{"formula": "orthorhombic yttrium oxytungstate", "sg": "P2_12_12_1, orthorhombic", "measured": "Y2WO6 (P2/c): formation enthalpy -2929 kJ/mol", "xc": "r2SCAN+rVV10", "formation energy per atom [eV per atom]": -3.35}
{"formula": "monoclinic SiTeSe", "sg": "P2_1/c, monoclinic", "xc": "r2SCAN+D4", "formation energy per atom [eV per atom]": -0.29}
{"formula": "monoclinic BiRh2Te3", "sg": "P2_1/m, monoclinic", "xc": "r²SCAN", "formation energy per atom [eV per atom]": -0.40}
{"formula": "trigonal CsTi15B24Sb6", "sg": "P-31m, trigonal", "xc": "r2SCAN+rVV10", "formation energy per atom [eV per atom]": -0.94}
{"formula": "monoclinic Al31BiSb16As16", "sg": "P2, monoclinic", "case": "spin-unpolarized", "xc": "HSEsol", "formation energy per atom [eV per atom]": -0.38}
{"formula": "hexagonal Re4C2N", "sg": "P6_3/mmc, hexagonal", "xc": "r²SCAN", "formation energy per atom [eV per atom]": 0.17}
{"formula": "tetragonal Mg4Au5Hg2", "sg": "I4/mmm, tetragonal", "xc": "r²SCAN", "formation energy per atom [eV per atom]": -0.43}
{"formula": "orthorhombic Cu2SnSeS2", "sg": "Cmc2_1, orthorhombic", "xc": "r²SCAN", "formation energy per atom [eV per atom]": -0.39}